| crystal | system | method | remark | result |
|---|---|---|---|---|
| Ru(0001) (clean surface) | reaction Hf(NEtMe)4 → Hf(NEtMe)3* + NEtMe* (Hf(NEtMe)4 = tetrakis(ethylmethylamido)hafnium) at a full inhibitor layer of aniline (bound by aniline → C6H6N* + ½ H2; 1.9 per nm²), in-plane cell area 1.57 nm² | r2SCAN+rVV10 | not checked against measurements | transition-state energy (relative to the separated reactants) 0.42 eV; activation barrier (from the adsorbed state) 1.62 eV; shift of the transition-state energy by the inhibitor (inhibited less uninhibited surface, each at its best site) 3.51 eV; reaction energy (from the separated reactants to the adsorbed products) -1.14 eV |
| amorphous SiO2 with 4.1 OH/nm² | reaction O-H* + HfCp(OMe)3 → O-Hf(OMe)3* + CpH (HfCp(OMe)3 = (cyclopentadienyl)trimethoxohafnium), in-plane cell area 1.45 nm² | ωB97M-V//r2SCAN+rVV10 | r2SCAN+rVV10 missed its lab check on barriers; one patch of a glass that a learned potential made; the reference surface relaxed to a lower form; the slab has a lower form | transition-state energy (relative to the separated reactants) -0.29 eV |
| amorphous Si3N4 with 4.3 NH2 and 4.3 NH per nm² | reaction N-H* + Mo(NtBu)2(NMe2)2 → N-Mo(NtBu)2(NMe2)* + HNMe2 (Mo(NtBu)2(NMe2)2 = bis(tert-butylimido)bis(dimethylamido)molybdenum) at a full inhibitor layer of acetylacetone (enol) (bound by Hacac + NH2* → C5H7O2* + NH3; 3.4 per nm²), 1.16 nm² cell | optB88-vdW//r2SCAN+rVV10 | not checked against measurements; from a constrained structure, not a true saddle; its edge-sharing tetrahedra may be unusually reactive; one patch of a glass that a learned potential made; the slab has a lower form | transition-state energy (relative to the separated reactants) 6.37 eV; shift of the transition-state energy by the inhibitor (inhibited less uninhibited surface, each at its best site) 6.94 eV |
| amorphous Al2O3 with 7.2 OH per nm² | reaction W(CO)6 → W(CO)5* + CO at a full inhibitor layer of (dimethylamino)trimethylsilane (bound by SiMe3(NMe2) + H* → SiC3H9* + C2H7N; 2.7 per nm²), 1.11 nm² cell | rev-vdW-DF2//r2SCAN+rVV10 | not checked against measurements; one patch of a glass that a learned potential made; the slab has a lower form | transition-state energy (relative to the separated reactants) 2.62 eV; activation barrier (from the adsorbed state) 3.16 eV; shift of the transition-state energy by the inhibitor (inhibited less uninhibited surface, each at its best site) 1.94 eV; reaction energy (from the separated reactants to the adsorbed products) 2.43 eV; reaction energy (from the separated reactants to the separated products) 1.65 eV |
| W(110) (clean surface) | reaction MoOF4 → MoOF3* + F* at a full inhibitor layer of acetic acid (bound by AcOH → C2H3O2* + ½ H2; 7.4 per nm²), in-plane cell area 1.48 nm² | r2SCAN+rVV10 | not checked against measurements; an unconfirmed saddle; its electronic state is in doubt; the inhibitors move aside, over an unknown barrier; the top may be a constrained point on the way into the layer | transition-state energy (relative to the separated reactants) 0.52 eV; shift of the transition-state energy by the inhibitor (inhibited less uninhibited surface, each at its best site) 4.60 eV |
| amorphous HfO2 with 6.7 OH per nm² | reaction O-H* + Ru(tmm)(CO)3 → O-Ru(CO)3(tmm·H)* (Ru(tmm)(CO)3 = tricarbonyl(trimethylenemethane)ruthenium) at a full inhibitor layer of aniline (bound by aniline + OH* → C6H6N* + H2O; 4.2 per nm²), less one molecule per cell,, 1.19 nm² cell | rev-vdW-DF2//r2SCAN+rVV10 | not checked against measurements; one patch of a glass that a learned potential made | transition-state energy (relative to the separated reactants) 2.73 eV; activation barrier (from the adsorbed state) 3.04 eV; shift of the transition-state energy by the inhibitor (inhibited less uninhibited surface, each at its best site) 2.20 eV; reaction energy (from the separated reactants to the adsorbed products) 1.50 eV |
| bare Mo(110) | reaction Ru(EtCp)2 → Ru(EtCp)* + EtCp* (Ru(EtCp)2 = bis(ethylcyclopentadienyl)ruthenium) at a full inhibitor layer of butanethiol (bound by BuSH → C4H9S* + ½ H2; 5.9 per nm²), 1.54 nm² cell | rev-vdW-DF2//r2SCAN+rVV10 | not checked against measurements; from a constrained structure, not a true saddle; the inhibitors move aside, over an unknown barrier | transition-state energy (relative to the separated reactants) 8.02 eV; activation barrier (from the adsorbed state) 8.46 eV; shift of the transition-state energy by the inhibitor (inhibited less uninhibited surface, each at its best site) 10.18 eV |
| organosilicate glass (SiCOH) with CH3/Si = 2/3 (Si27C18O45H54 model) | reaction Si-O + NH3 → Si-NH2 + H-O of one molecule with one Si-O bond, mean from a sample of 3 typical bonds | rev-vdW-DF2 on r2SCAN+rVV10 geometries | barely checked against measurements; the glass is a bond-switching model; probably about 0.2 eV too low, to judge by coupled cluster on molecules | transition-state energy (relative to the free gas and the empty glass) 1.61 eV; activation barrier (from the molecule's lowest state beside the bond) 1.80 eV |